Simulation summary

nitrogen vacancy (V_N) in the vicinity of the SiO<sub>2</sub>/GaN(1-100) interface, depth 1.8 Å in GaN from interface 2, 4 Ga nearest neighbours; TASK (remark: one site in one model; one charge is only metastable; the defect moves or rebonds away from this site; a charge may be bound only by the small cell; the same calculation in HSE06 missed its lab check); (+3/+2) charge transition level above the VBM of GaN -1.38 eV